Formula, Symmetry, Case, Theory, Remark, Result
gaseous BCl2(dmae), -, name: dichloro(2-dimethylaminoethoxy)borane, binary-encounter-Bethe (BEB) theory on Hartree-Fock orbitals with an ωB97M-V threshold, not checked against measurements, total electron-impact ionization cross section at 10 eV 0.0270 Å²; total electron-impact ionization cross section at 12 eV 0.454 Å²; total electron-impact ionization cross section at 15 eV 2.21 Å²; total electron-impact ionization cross section at 20 eV 6.41 Å²; total electron-impact ionization cross section at 30 eV 13.2 Å²; total electron-impact ionization cross section at 50 eV 19.3 Å²
pair of neutral H and Ni atoms in vacuum, -, "lowest electronic state found, the interaction energy over the bare nuclei's repulsion", scalar-relativistic r2SCAN, not checked against measurements, V(r)/[Z₁Z₂e²/(4πε₀r)] at a separation of 0.05 Å 0.691; V(r)/[Z₁Z₂e²/(4πε₀r)] at a separation of 0.07 Å 0.610; V(r)/[Z₁Z₂e²/(4πε₀r)] at a separation of 0.1 Å 0.514; V(r)/[Z₁Z₂e²/(4πε₀r)] at a separation of 0.125 Å 0.453; V(r)/[Z₁Z₂e²/(4πε₀r)] at a separation of 0.15 Å 0.401; V(r)/[Z₁Z₂e²/(4πε₀r)] at a separation of 0.2 Å 0.316
tantalum mononitride (TaN), P-6m2, "WC-type structure, under a constant hydrostatic pressure of 4 GPa, in tension along [0001], other stresses relaxed, stress and strain counted from the hydrostatic state", DFT-PBEsol, past the first instability in r2SCAN, true stress at 17.5% elongation 97.3 GPa; true stress at 20% elongation 105.1 GPa; true stress at 22.5% elongation 111.5 GPa; true stress at 25% elongation 116.7 GPa; true stress at 27.5% elongation 120.6 GPa; true stress at 30% elongation 122.8 GPa
pristine Cu(111), -, "reaction Hf(NMe2)4 → C8H23HfN4* + H* (by C-H scission; Hf(NMe2)4 = tetrakis(dimethylamido)hafnium) at a full inhibitor layer of trichloro(propyl)silane (bound by Si(nPr)Cl3 → SiC3H7Cl2* + Cl*; 2.0 per nm²), 1.48 nm² cell", r2SCAN+rVV10, "not checked against measurements; an unconfirmed saddle; the inhibitors move aside, over an unknown barrier", transition-state energy relative to the separated reactants -0.28 eV; Ea from the adsorbed state 0.46 eV
low-density non-crystalline InGaZnO4 (mass density 4.75 g/cm³), -, "In atom (bonded to 4 O; to 5 O without the defect; 2.40 Å from the defect) at an O vacancy (charge +2; the missing O was bonded to 2 In and 1 Ga; nearest metals Ga at 2.0 Å, In at 2.4 Å, Zn at 2.8 Å, Ga at 2.8 Å and In at 2.8 Å)", DFT-r2SCAN, "not checked against measurements; a learned potential made the glass; includes a lasting rearrangement of the glass; without the cell's charged background, about 0.2 eV higher per unit of positive charge; with the core hole its sign may differ", "ΔEB(In 1s, initial state) with respect to the pristine-film In average 0.20 eV; initial-state chemical shift of the In 1s XPS binding energy from the same atom's defect-free value 0.52 eV"
gaseous RuF(OH)⁻, -, "quartet, anion of: fluoro(hydroxo)ruthenium", ωB97X-D3(BJ), -, zero-point energy 0.359 eV
[CoCl2(H2O)4]⁺ dissolved in water, -, "octahedral, singlet", B3LYP-D4/C-PCM with no outer waters, "a closed shell was kept, though an open one is lower", highest normal-mode frequency (harmonic) 3763 cm^-1
"thermal ALD of Ir on Ir(111) from Ir(acac)3, then NH3", -, "doses: 10 Pa for 2 s then 100 Pa for 10 s, with 5 s purges, acac: acetylacetonate", a mean-field microkinetic model on optB88-vdW//rev-vdW-DF2 (worse than guessing on published processes), "this model missed its lab check; the model has no sink for the precursor's carbon, so any that stays limits growth", ALD window start temperature (temperature scan 50 to 400 °C) 325 °C
amorphous Al2O3 with 7.2 OH per nm², -, "reaction SnCl4 → SnCl3* + Cl*, 1.11 nm² cell, gas at 10 Pa", transition-state theory on rev-vdW-DF2//r2SCAN+rVV10, this method missed its lab check on sticking probabilities; one patch of a glass that a learned potential made; other bonds change too; the slab has a lower form; with estimated vibrations, log10 of the forward rate constant from the adsorbed state (s⁻¹) at 250 °C 6.9
w-AlN(0001) capacitor with SrO-terminated SrMoO3(001) electrodes under short-circuit boundary conditions, -, "8 cation planes thick, cubic perovskite SrMoO3 strained to fit the film, single domain", TASK on r2SCAN+rVV10 geometries, the same calculation in r2SCAN+rVV10 missed its lab check; an electrode reconstructed; an interface reacted; sensitive to spin; includes any change in the interface's bonding, ΔΦB for electrons (P away from electrode − P toward electrode) 3.91 eV
(CH3)3CNH2* dissociation to CH3C(CH2)(CH3)NH2* + H* on PF3/Mo(110) with 3.6 PF3 species/nm², -, 1.12 nm² cell, r2SCAN+rVV10//rev-vdW-DF2, the same calculation in rev-vdW-DF2 missed its lab check on clean surfaces' barriers, "forward barrier Ea,fwd, referenced to the adsorbed reactant 0.61 eV; ETS(covered) − ETS(clean), both relative to the gas phase -0.40 eV"
CH3 on Rh(111) in the presence of 6.0 nm⁻² of preadsorbed CH3, -, 1.01 nm² cell, rev-vdW-DF2, -, q_ads (Bader) -0.22 e; change in work function due to adsorption -0.14 eV; highest harmonic vibrational frequency of the adsorbate 2818 cm^-1
the gas-phase dissociative ionization e⁻ + IrO2I2 → IrOI2⁺ + O + 2 e⁻, -, -, PBE0-D3(BJ)//ωB97X-D3(BJ), not checked against measurements; a ground state's spin is unsure, "Eth (thermochemical, 0 K) 12.17 eV"
hydrogen loss from adsorbed SiHF3 (SiHF3* → SiF3* + H*) on the Si/Ti-terminated C54-TiSi2(131) slab with bulk axes a < b < c, -, -, r2SCAN+rVV10//rev-vdW-DF2, "the same calculation in rev-vdW-DF2 missed its lab check; no saddle, as the path falls straight to the products", "proposed-path barrier height above the adsorbed initial state 0.04 eV; barrier along the proposed path, relative to the gas-phase reactant -1.32 eV"
pristine TiN(100), -, "reaction MoCl5 → MoCl4* + Cl* at a full inhibitor layer of hexanethiol (bound by HexSH → C6H13S* + ½ H2; 5.6 per nm²), 1.78 nm² cell", optB88-vdW//r2SCAN+rVV10, "not checked against measurements; from a constrained structure, not a true saddle; the inhibitors move aside, over an unknown barrier; the top may be a constrained point on the way into the layer", "transition-state energy relative to the separated reactants 2.28 eV; inhibitor-induced shift in transition-state energy (inhibited minus uninhibited surface, each at its best site) 7.35 eV"
"clean Si(001)-2x1, Ge top layer", -, "reaction Bi (second layer) + Ge (top layer) → Bi (top layer) + Ge (second layer) (direct exchange between the top two layers; the two bonded atoms swap places directly, with no adatom or vacancy to help), 2.36 nm² cell", rev-vdW-DF2//r2SCAN+rVV10, not checked against measurements, reaction barrier 0.52 eV; backward reaction barrier 1.50 eV